Computed values

r2SCAN+rVV10 gives TiNiAl₄ (space group F222, no. 22) a density of states N(E) averaged over approximately EF ± 0.4 eV of 0.694 states/eV per atom.

r2SCAN predicts that RuIrO₄ (space group Pmn2₁, no. 31) (biaxial ε∥ = +2.4%, (001) plane) has an energy relative to the unstrained structure of 12.33 meV/atom and an average of the two in-plane principal stresses (tension taken as positive) of 7.902 GPa.

PBEsol predicts that MoPtGa (space group Cmmm, no. 65) has an average volume per atom of 15.0 Å³ per atom.

HSE06 gives NaCu2AsSe4 (space group P-42m) a density of states N(E) averaged over approximately EF ± 0.2 eV of 0.211 states/eV per atom.

SG4 predicts that Ni2Pd4Ge3 (space group Amm2) (+2% biaxial strain in the (001) plane, other dimensions held) has a density of states N(E) averaged over approximately EF ± 0.2 eV of 0.341 states/eV per atom.

r2SCAN+D3(BJ) gives C6Al2Cl10N2S4 (space group P-1) (at 0.5 GPa) a wavenumber of the lowest-lying optical phonon at the Brillouin zone centre (negative if imaginary) of 37.75 cm⁻¹.

PET-OMat-S (machine-learned potential) predicts that SrCa3Ag4 (space group P3m1) has a single-crystal elastic constant C44 of 10.38 GPa, a Poisson's ratio (Hill) of 0.316, a longitudinal wave velocity of the polycrystalline aggregate of 2.909 km s⁻¹, an isotropic aggregate VS of 1.509 km s⁻¹ and a Debye temperature (elastic) of 157.5 K.

r2SCAN gives LuScMn4C4 (space group F222) a density of states N(E) averaged over approximately EF ± 0.2 eV of 0.688 states/eV per atom.

PBEsol+D3(BJ) gives P₂Se₃ (space group P3̄m1, no. 164) (at the lattice parameters of As₂Se₃) a G_Hill of 18.10 GPa, a Young's modulus E in the Hill approximation of 44.38 GPa, a single-crystal elastic constant C11 of 104.4 GPa, a single-crystal elastic constant C12 of 19.47 GPa, a single-crystal elastic constant C13 of 7.99 GPa and a single-crystal elastic constant C33 of 23.91 GPa.

rev-vdW-DF2 predicts that BiS₂ (space group C2/m, no. 12) (-0.8% strain applied along the [001] axis) has an average volume per atom of 23.8 Å³ per atom.

PBEsol predicts that Ca₂Au₅Al₂ (space group P4/mmm, no. 123) (biaxial ε∥ = +1%, (100) plane) (remark: doubtful) has a density of states N(E) averaged over approximately EF ± 0.2 eV of 0.412 states/eV per atom.

PET-OMat-S (machine-learned potential) gives Hf4Fe2IrRh (space group P4/mmm) an E_form of -0.62 eV per atom.

PET-OMat-S (machine-learned potential) predicts that Ni₃Cu₅ (space group P4mm, no. 99) has a single-crystal elastic constant C44 of 98.17 GPa, a Poisson's ratio (Hill) of 0.324, a longitudinal wave velocity of the polycrystalline aggregate of 5.286 km s⁻¹, an isotropic aggregate VS of 2.696 km s⁻¹ and a Debye temperature (elastic) of 400.4 K.

r2SCAN predicts that Zr₂FeIr (space group P4/mmm, no. 123) (parallel spin alignment) has a calculated band gap of 0.00 eV.

HSE06 predicts that Pt₃Ge (space group Imma, no. 74) (remark: doubtful: the average over energy may be far from the value at the Fermi level itself, and can even change the other way) has a density of states N(E) averaged over approximately EF ± 0.4 eV of 0.219 states/eV per atom.

HSE06 gives Cu₂CdHfSe₄ (space group Ama2, no. 40) (remark: doubtful: it includes the strain energy of another functional's geometry) a relative energy E_rel (reference: I4̄2m ordering) of 84.24 meV/atom.